Calculated properties

optB88-vdW run on YSc2Cu, film with its surfaces parallel to the (110) planes, thickness t ≈ 8 Å (ordered-cell indices) finished: density of states within about 0.2 eV of the Fermi level = 1.350 states/eV per atom
r2SCAN+D3(BJ) run on ordered Ga0.875Al0.125As (R3), Si-for-Ga substitution (site 3 of 3), site fraction 1/14 finished: net spin moment of the cell = 0.926 μB, largest spin moment on one atom = 0.094 μB
HISS+SOC run on HfV2H4 (I4_1/a), Ni-for-vanadium substitution, with 25% nickel finished: density of states within about 0.4 eV of the Fermi level = 0.239 states/eV per atom
r²SCAN run on SiBi4Te7 (P-3m1), Sn-for-Bi substitution (site 1 of 2), site fraction 1/16 finished: calculated widest gap near the Fermi level = 0.527 eV, calculated gap between filled and empty levels = 0.000 eV
PBEsol run on Li4BaAs2 (R-3m) finished: bulk modulus = 38 GPa
WC run on half-Heusler ZrNiBi, Fe-for-Ni substitution, site fraction 1/8 finished: density of states within about 0.4 eV of the Fermi level = 0.599 states/eV per atom
r2SCAN+D3(BJ) run on ScInS3 (Cc), P-for-S substitution (next to 2 In and 1 Sc), site fraction 1/18 finished: calculated widest gap near the Fermi level = 0.847 eV, calculated gap between filled and empty levels = 0.752 eV
r²SCAN run on Sn2Ge5 (P-1), Si-for-Ge substitution (site 2 of 5), site fraction 1/20 finished: substitution energy = 0.10 eV
mBEEF run on Mg3Ag4Al (I4/mmm) finished: density of states within about 0.4 eV of the Fermi level = 0.230 states/eV per atom
LDA run on Cd6HgSeTe6 (R3m), Sb-for-Te substitution (site 4 of 6), site fraction 1/18 (remark: doubtful) finished: net spin moment of the cell = 0.002 μB, largest spin moment on one atom = 0.000 μB
r²SCAN run on TiAg2 (P4/nmm) finished: volume = 17.2 Å³/atom
HSE06 run on Ba5Ag (P4/mmm), (110)-oriented surface, t_film = 5.9 Å finished: calculated band gap = 0.00 eV
HISS run on body-centered cubic gold, (311)-oriented surface, t_film = 9.3 Å (remark: doubtful: it includes the strain energy of another functional's geometry) finished: surface energy = 0.99 J/m2; vs observed: Au (Fm-3m): mean surface energy 1.41 J/m² (at melting point, in vacuum, zero creep)
HSE06 run on SrCaSb (I4/mmm), (100)-oriented surface, t_film = 4.8 Å finished: calculated band gap = 0.52 eV
HSE06 run on Sr2Ca2Bi2S (I4/mmm) finished: mean electron mass = 0.10 m_e
PBEsol run on Ba2Bi2O2Te3 (C2/m) finished: volume = 29.3 Å³/atom
PBEsol run on Pt7Ni4 (P-1), (100)-oriented surface, t_film = 4.5 Å finished: density of states within about 0.2 eV of the Fermi level = 1.877 states/eV per atom, spin polarisation near the Fermi level = -38.43 %, largest spin moment on one atom = 0.797 μB
optPBE-vdW run on LaFeCoAsN (Cmc2_1) (remark: doubtful: it includes the strain energy of another functional's geometry) finished: energy of mixing from LaCo2AsN and LaFe2AsN in the Cmcm structure = 7.187 meV/atom
MACE-MPA-0+D3(BJ) (machine-learned potential) run on Lu3CuO6 (P-1) finished: energy of formation = -3.10 eV/atom
HISS run on Ni2CuAl5 (R3m), neutral Ni vacancy (12-fold site), 32 atoms per supercell finished: density of states within about 0.4 eV of the Fermi level = 0.273 states/eV per atom
PBEsol run on ordered Ag2HgSnSe3.5S0.5 (Pm) finished: energy of formation = -0.21 eV/atom
HSE06+D3 run on Sr2ZnO2I2 (I4/mmm), two-dimensional (2D) nanosheet, 1-layer-thick film finished: calculated band gap = 3.16 eV
PBEsol run on Cu3Al (P6_3/mmc), neutral Al on the Cu site, 24 atoms per supercell finished: density of states within about 0.4 eV of the Fermi level = 0.298 states/eV per atom
rVV10+SOC run on Li2UBr6 (P-31c), two-dimensional (2D) nanosheet, 1-layer-thick film (remark: not the ground state) finished: net moment = 0.21 μB/atom